Computed values

gallium niobium nitride Ga3Nb3N8 (space group #174) | SevenNet-l3i5 (machine-learned potential) | elastic tensor component C44: 31.11 GPa | Hill-averaged Poisson ratio: 0.397 | v_L (polycrystal): 5.991 km/s | transverse acoustic velocity v_T in polycrystalline form: 2.476 km/s | Θ_D (elastic): 338.0 K
Mg3CdZn2O6 (space group P3m1) | MACE-MPA-0 (machine-learned potential) | elastic tensor component C44: 32.97 GPa | Hill-averaged Poisson ratio: 0.350